Calculations on the lithium osmium oxide LiOsO3 (Pnna, No. 52) with r²SCAN yield a mean atomic volume of 10.6 Å^3/atom. With r²SCAN, we obtain for La2MnN3 (Immm) a net spin moment of 0.00 μB per atom. With PBEsol, quasi-harmonic to first order, we obtain for the cesium potassium fluoride Cs4KF5 (R-3m, No. 166) an average linear thermal expansion coefficient at room temperature (PBEsol) of 41.7 ×10⁻⁶ K⁻¹ and an average Grüneisen parameter at room temperature (PBEsol) of 1.94. Calculations on the scandium chromium fluoride ScCrF5 (P-1, No. 2) with PBEsol yield an energy width W of the d bands nearest the Fermi level of 0.61 eV, a largest hopping integral in the frontier d bands of 0.070 eV and an on-site energy spread within the frontier d manifold of 0.12 eV. Calculations on the gadolinium ruthenium silicide GdRuSi2 (P2_1/m, No. 11) with r²SCAN yield a maximum magnetic moment on an individual atom of 7.08 μ_B, a μ_0M of 0.00 T, an unsigned degree of spin polarisation at E_F of 0.0 % and a magnetic energy difference ΔE = E_other − E_FM (lowest-energy other order) of -4 meV per magnetic atom. With r2SCAN+U, we obtain for the potassium iron oxide K13Fe4O17 (P-1, No. 2) (gap: HSE06, wavelength: 589, thickness: 500) a calculated Kane parameter E_p for the transition across the lowest direct bandgap of 0.00 eV. With HSE06, we obtain for cubic elpasolite LaNaCs2Br6 a calculated energy band gap of 5.53 eV. Calculations on the ytterbium chloride YbCl2 (P6_3mc, No. 186) with HSE06 yield a calculated direct band gap of 3.36 eV. Experimentally, PbO2 (P42/mnm) has a formation enthalpy of -276.65 kJ/mol, or -0.95576 eV/atom (298 K). Calculations on the lead oxide PbO2 (P-62m, No. 189) with PBE yield a formation energy per atom of -0.54 eV atom⁻¹. Calculations on the cesium potassium selenide CsK3Se (Pm-3m, No. 221) with PBE yield a calculated energy band gap of 0.00 eV. Calculations on the Na-Pd-In compound NaPdIn (Cmcm, No. 63) with a learned potential, which relaxed it where DFT didn't yield a volume from machine-learning force field relaxation without DFT refinement of 24.13 Å^3/atom, a formation energy ΔE_f predicted by a machine-learned interatomic potential (MLIP) for its own relaxed structure of -0.340 eV atom⁻¹ and an E_hull (ML potential only, no DFT relaxation) of 88 meV per atom. Calculations on NiTcO4H2 (Fdd2, No. 43) with r²SCAN yield a volumetric mass density of 5.53 g cm⁻³, a signed distance to the hull of all other phases (positive above) of -31 meV per atom and a cohesive energy (E_coh) of 4.71 eV atom⁻¹.